Calculated properties

With r2SCAN meta-GGA, we obtain for L12 zirconium trialuminide (Pm-3m) a density of 4.194 g/cm³, a mean distance to the nearest neighbour of 2.889 Å, a lattice constant a of 4.085 Å and a mean distance from the Zr site to its 12 nearest neighbours of 2.889 Å. When ZrAl3 (Pm-3m) is measured, a = 4.073 Å (L1_2). When ZrAl3 (tetragonal, I4/mmm) is measured, the density is 4.1 g/cm³.